Calculated properties

crystal & symmetry & method & bulk modulus [GPa] \\
\hline
In$_{11}$Ni$_{9}$RbCs & R3m & r2SCAN+rVV10 & 41 \\